Within HISS, the point defect v_Ni[0] in tantalum nickel phosphide Ta5Ni4P4 [P-1] (26-site supercell) is found to have an average DOS within approximately ±0.4 eV of the Fermi level of 0.237 states/eV per atom. A (1 1 0)-oriented surface of Th-Au-In compound ThAu2In [Fm-3m] (thickness t = 10.0 Å) was studied in r²SCAN, where its E_surf equals 1.05 J m⁻². A (10-10)-oriented surface of Ta-Ir-Al compound Ta2IrAl3 [P6_3/mmc] (thickness t = 13.3 Å) was studied in r²SCAN, where its E_surf equals 2.03 J m⁻². Within r²SCAN, the point defect Pb_In in indium aluminum antimonide InAlSb2 [Cm] (1 out of 9) is found to have an average DOS within approximately ±0.4 eV of the Fermi level of 0.378 states/eV per atom. Within GGA-PBEsol, the point defect v_Na[0] in Rb-Na-Mg-Bi compound RbNaMg2Bi2 [P4mm] (24-site supercell) (remark: doubtful) is found to have a total spin moment per cell of 0.235 μB and a highest spin magnetic moment among all atomic sites of 0.019 μB. Rb8K4AsP3 [Imm2] was studied in r²SCAN, where its formation energy from the elements equals -0.34 eV/atom. The point defect Se_S (site 5 of 8) in tantalum niobium tungsten sulfide TaNb2WS8 [R3m] (1 out of 24) was studied in r²SCAN+D3(BJ), where its average DOS within approximately ±0.4 eV of the Fermi level equals 0.507 states/eV per atom. Zn4Cd6SeSTe8 [P1] was studied in LDA, where its directional harmonic mean hole mass ⟨1/m_h*⟩⁻¹ equals 0.153 m0. The (010) surface of NiCu5Al6 [Cmmm] (12.3 Å film) was studied in r²SCAN (remark: doubtful: the k-mesh, or the interpolation on it, may be too coarse), where its work function equals 4.63 eV. Within r²SCAN+rVV10, a sheet of SnInSbTe4 [R3m] (1 layer) (remark: doubtful) is found to have an electron affinity χ of 4.95 eV. Within SCAN+rVV10, the (100) surface of MoCo2Ni [I-4m2] (3.5 Å film) (remark: doubtful: it includes the strain energy of another functional's geometry) is found to have an E_surf of 2.89 J m⁻². A (0001)-oriented surface of Mn-Ni compound MnNi3 [P6_3/mmc] (thickness t = 6.1 Å) was studied in HISS (remark: doubtful: it includes the strain energy of another functional's geometry), where its E_surf equals 1.11 J m⁻². The point defect O_N in calcium beryllium nitride Ca2BeN2 [I4/mmm] (1 out of 10) was studied in DD-r²SCANH (remark: doubtful), where its total spin moment per cell equals 0.250 μB and its highest spin magnetic moment among all atomic sites equals 0.009 μB. Se substituting for P (3-fold site) in CsCdInP2 [C2/m] (1 in 12) was studied in PBEsol+D3(BJ) (remark: doubtful: it includes the strain energy of another functional's geometry), where its ΔE_sub equals -0.77 eV. A (10-10) film of Ca2YGa6 (about 13 Å thick ({11-20} on the underlying hexagonal axes)) was studied in LDA, where its computed bandgap equals 0.00 eV. Within HISS, a (1 1 0)-oriented surface of Mo-Ir-Al compound MoIr2Al [P4/mmm] (thickness t = 8.0 Å) is found to have a computed bandgap of 0.00 eV. Re substituting for Li (3-fold site) in Li2O [Pnma] (12.5% Re) was studied in r²SCAN+SOC (remark: doubtful: the moment doesn't fit the electron count, so bands are partly filled on this k-mesh), where its computed energy separation between the highest filled and lowest empty states equals 0.000 eV. Within PET-OMat-S (machine-learned potential), Ag3Zn3Al [P63/m] (remark: without LO-TO splitting) is found to have an ω_max(Γ) of 197 cm^-1. Within PET-OMat-S (machine-learned potential), the (101) surface of Cr2Rh3 [I4/mmm] (7.8 Å film) is found to have an E_surf of 2.48 J m⁻². the barium strontium calcium sulfide BaSr2CaS4 [Cmmm] was studied in GGA-PBEsol, where its VRH shear modulus G equals 32.74 GPa, its VRH Young's modulus equals 81.44 GPa, its alloy formation enthalpy from the Cmmm parent compounds Sr3CaS4 and Ba3CaS4 equals -2.279 meV atom⁻¹, its polycrystalline Poisson's ratio ν (Hill average) equals 0.244, its longitudinal wave velocity of the polycrystalline aggregate equals 5.087 km/s and its transverse acoustic velocity v_T in polycrystalline form equals 2.961 km/s. Within r²SCAN, a (1 1 0)-oriented surface of Mg-Ta-Ru-Ir compound MgTaRuIr [F-43m] (thickness t = 11.0 Å) is found to have an E_surf of 2.65 J m⁻². the Dy-Ti-In-Ga compound DyTi2In3Ga [Fmm2] was studied in GGA-PBEsol, where its average DOS within approximately ±0.4 eV of the Fermi level equals 1.516 states/eV per atom, its spin polarisation near the Fermi level equals -41.26 %, its highest spin magnetic moment among all atomic sites equals 4.667 μB and its alloy formation enthalpy from the I4/mmm parent compounds DyTi2Ga4 and DyTi2In4 equals 19.06 meV atom⁻¹. Ga substituting for C in Na2MgC2O6 [R-3] (1 in 8) was studied in PET-OMat-S (machine-learned potential), where its ΔE_sub equals 2.42 eV. S substituting for O (site 4 of 7) in Na2ZrGe2O7 [P-1] (1 in 14) was studied in SevenNet-l3i5 (machine-learned potential), where its ΔE_sub equals 2.48 eV.